With WC, we obtain for a neutral vacancy on the Hg sublattice (site 1 of 7) in Hg₇Se₃Te₄ (space group No. 8) (42-atom supercell, elemental reference states) (remark: doubtful: it includes the strain energy of another functional's geometry) a formation energy of 2.01 eV. With r2SCAN meta-GGA, we obtain for a neutral Ga-on-Sb antisite (site 2 of 7) in GaAl₆Sb₇ (space group No. 160) (42-atom supercell, elemental reference states) (remark: doubtful) a formation energy of 2.21 eV. Calculations on a neutral vacancy on the Pd sublattice (site 1 of 3) in FePd₃ (space group No. 139) (32-atom supercell, Pd-rich conditions) with HSE06 hybrid DFT (remark: doubtful: it includes the strain energy of another functional's geometry) yield a formation energy of 1.62 eV. Calculations on a neutral vacancy on the Mg sublattice in MgZn₃Se₃Te (space group No. 38) (32-atom supercell, elemental reference states) with r2SCAN meta-GGA yield a formation energy of 4.84 eV.